Q: What does RPBE give for O diffusion along the Σ13 (31-40)[0001] symmetric tilt grain boundary in hcp Ru (remark: the same calculation in r2SCAN missed its lab check)?
A: The activation energy for migration of interstitial O along [0001] is 0.78 eV and the activation energy for migration of interstitial O along [5-720] is 1.52 eV.